Task: estimate the r2SCAN result for HfZrSe₃ (R3̄, rhombohedral).
Answer: average DOS within approximately ±0.4 eV of the Fermi level 0.451 states/eV per atom and alloy formation enthalpy from the R3̄ parent compounds Hf₂Se₃ and Zr₂Se₃ -1.355 meV atom⁻¹

Task: estimate the PBEsol result for Ba₂CdP₂ (Ibam, orthorhombic).
Answer: volume per atom 29.7 Å3/atom

Q: What does PET-MAD-S 1.6 (machine-learned potential) give for a Ca₂AgGaN(001) slab (P2₁/m, monoclinic) (7.4 Å film)?
A: The surface energy γ is 0.56 J m-2.

Task: estimate the HSE06 result for the (111) surface of Co3Ni (Pm-3m) (6.0 Å film) (remark: doubtful: the cells may be in different spin or electronic states, so their differences needn't come from the stated change).
Answer: net magnetic moment μ 1.58 μ_B/atom

Q: What does PBEsol give for neutral antisite Al on the Mn sublattice (Al_Mn) (6-fold site) in Mn₃Al₂B₂ (Cmmm, orthorhombic) (35-atom cell)?
A: The mean outward relaxation of the nearest neighbours around the defect is 0.046 angstrom and the maximum host-atom displacement is 0.085 angstrom.

Q: What does PET-OMat-S (machine-learned potential) give for an ordered AlP₀.₅Sb₀.₅(110) slab (I4̄2d, tetragonal) (8.2 Å film)?
A: The surface energy γ is 0.67 J m-2.

Q: What does HSE12s give for an Au₈AgZn₆(101̄1) slab (R3̄, rhombohedral) (11.9 Å film) (remark: doubtful: it includes the strain energy of another functional's geometry)?
A: The surface energy γ is 0.56 J m-2.

Task: estimate the PBEsol result for a neutral Al-site vacancy (V_Al) (6-fold site) in Y₃PdAl₅ (P31m, trigonal) (27-atom cell).
Answer: average DOS within approximately ±0.4 eV of the Fermi level 0.439 states/eV per atom

Q: What does PET-OMat-S (machine-learned potential) give for the (100) surface of TaNiGa (I4mm) (11.4 Å film)?
A: The surface energy γ is 2.22 J m-2.

Q: What does vdW-DF-C09 give for a B2 CsH(110) slab (13.1 Å film)?
A: The surface energy γ is 0.35 J m-2.

Q: What does HSE06 give for a Nb₃Ir₄Zn(110) slab (P4/mmm, tetragonal) (8.1 Å film)?
A: The average DOS within approximately ±0.2 eV of the Fermi level is 0.677 states/eV per atom.

Q: What does r2SCAN give for a CoPt(112̄0) slab (R3m, rhombohedral) (4.0 Å film)?
A: The net magnetic moment μ is 1.33 μ_B/atom.

Q: What does PBEsol give for neutral antisite Zr on the Ni sublattice (Zr_Ni) in ZrNiGe₂ (P4/nmm, tetragonal) (32-atom cell, from the pure elements)?
A: The formation enthalpy is 1.06 eV.

Task: estimate the PBEsol result for a neutral Al-site vacancy (V_Al) (site 2 of 2) in ordered AlAs₀.₅Sb₀.₅ (Pmc2₁, orthorhombic) (64-atom cell, from the pure elements).
Answer: formation enthalpy 2.77 eV

Q: What does MACE-MPA-0 (machine-learned potential) give for a WPt₃(100) slab (Pmmn, orthorhombic) (6.8 Å film)?
A: The surface energy γ is 1.89 J m-2.

Task: estimate the PBEsol result for Cu₄MnTe₄ (I4̄2m, tetragonal).
Answer: net magnetic moment μ 0.35 μ_B/atom

Task: estimate the HSE06 result for a Sr₂HfTe₄(010) slab (Pbam, orthorhombic) (13.1 Å film).
Answer: calculated minimum direct energy gap 1.445 eV

Q: What does r2SCAN give for neutral antisite Sb on the Te sublattice (Sb_Te) (next to 3 Au, 2 Ba and 1 Sb) in BaAuSbTe₃ (P2₁/m, monoclinic) (24-atom cell)?
A: The mean outward relaxation of the nearest neighbours around the defect is -0.069 angstrom and the maximum host-atom displacement is 0.448 angstrom.

Task: estimate the PBEsol result for AuCuSn₂ (P1, triclinic).
Answer: cell parameter a 4.191 angstrom, b lattice parameter 5.289 angstrom and c-axis length 11.24 angstrom

Q: What does HISS give for a CaAgF₃(112̄0) slab (R3c, rhombohedral) (8.9 Å film)?
A: The calculated E_gap is 5.09 eV.

Task: estimate the r2SCAN result for a thin film exposing the (100) face of MnAu₃ (about 8 Å thick, with Cu for the outermost Au).
Answer: average DOS within approximately ±0.2 eV of the Fermi level 0.457 states/eV per atom, near-E_F spin polarization -28.67 % and max. atomic spin moment m_s 4.476 Bohr magnetons

Q: What does GAM give for ZrHf₂Ta₂Co (I4̄m2, tetragonal) (remark: doubtful: it includes the strain energy of another functional's geometry)?
A: The formation energy is 0.08 eV atom⁻¹.

Q: What does HSE06 give for ZrNi₂Si₂ (I4/mmm, tetragonal) (remark: doubtful: it includes the strain energy of another functional's geometry)?
A: The formation energy is -0.88 eV atom⁻¹.

Task: estimate the HSE06 result for As substituting for Se (next to 2 Mo and 1 Zr) in a sheet of ZrMoSe4 (1 in 24) (remark: doubtful: a missing or small moment may come from starting with too little spin, or none).
Answer: calculated max. energy gap near E_F 0.591 eV and calculated energy gap between occupied and unoccupied states 0.000 eV

Q: What does r2SCAN give for the (110) surface of VWMoRu (F-43m) (4.3 Å film)?
A: The average DOS within approximately ±0.2 eV of the Fermi level is 0.889 states/eV per atom.

Q: What does r2SCAN give for Ga incorporated on the Al sublattice (Ga_Al) in Y₄AlS₃ (Cmmm, orthorhombic) (1 in 4)?
A: The substitution energy is -1.11 eV.

Q: What does optPBE-vdW give for Al incorporated on the Ni sublattice (Al_Ni) in UNi₄Zn (F4̄3m, cubic) (1 in 16)?
A: The average DOS within approximately ±0.4 eV of the Fermi level is 1.659 states/eV per atom.

Q: What does HSE06 give for a (110) film of AuAg8 (about 12 Å thick ({100} on the underlying cubic axes), with Cu for the outermost Ag)?
A: The workfunction is 4.12 eV.

Task: estimate the LDA result for Nb₅Mo₄Cu (P4/mmm, tetragonal).
Answer: average DOS within approximately ±0.2 eV of the Fermi level 0.761 states/eV per atom

Q: What does PBEsol give for Zr incorporated on the La sublattice (Zr_La) (site 1 of 2) in La₂TaNbO₈ (P2, monoclinic) (1 in 4)?
A: The net magnetic moment of the simulation cell (spin only) is 0.954 Bohr magnetons and the max. atomic spin moment m_s is 0.559 Bohr magnetons.

Q: What does HSE06 give for a Ni₂AgCu₅(110) slab (Pmm2, orthorhombic) (4.2 Å film)?
A: The workfunction is 4.78 eV.

Task: estimate the MACE-MPA-0 (machine-learned potential) result for SrPtZn (P6̄m2, hexagonal).
Answer: volume per atom 24.3 Å3/atom